DFT results

HSE06 hybrid DFT run on orthorhombic lead zirconate, yttrium on the lead site, Wyckoff letter h, multiplicity 4, 8-fold coordinated by O, mean bond length 2.73 Å finished: nearest-neighbour Y–O distance, charge state +1 = 2.32 angstrom, magnitude of the Y displacement from its lattice site for defect charge +1 = 0.11 angstrom, nearest-neighbour Y–O distance, charge state -1 = 2.24 angstrom, magnitude of the Y displacement from its lattice site for defect charge -1 = 0.11 angstrom
r2SCAN meta-GGA run on β-Ga2O3 in C2/m, Y on Ga's site, on the 4i site with 6 O neighbours at a mean 2.00 Å finished: nearest-neighbour Y–O distance, charge state 0 = 2.15 angstrom, magnitude of the Y displacement from its lattice site for defect charge 0 = 0.18 angstrom
r2SCAN meta-GGA run on HfZrO4 in P21, Y on Hf's site, an ordered alloy finished: nearest-neighbour Y–O distance, charge state 0 = 2.16 angstrom, magnitude of the Y displacement from its lattice site for defect charge 0 = 0.03 angstrom
DD-RSH-CAM run on ferroelectric lithium niobate, yttrium on the lithium site finished: nearest-neighbour Y–O distance, charge state +2 = 2.17 angstrom, magnitude of the Y displacement from its lattice site for defect charge +2 = 0.28 angstrom, nearest-neighbour Y–O distance, charge state +1 = 2.15 angstrom, magnitude of the Y displacement from its lattice site for defect charge +1 = 0.23 angstrom